Ti3Cu2Hg2Zn2 [I4/mmm, no. 139] by r2SCAN (remark: the magnetic order is undecided) → total magnetic moment per atom 0.31 Bohr magnetons per atom
ScRhZrRuTe2 [P21/m, no. 11] by r2SCAN → total magnetic moment per atom 0.00 Bohr magnetons per atom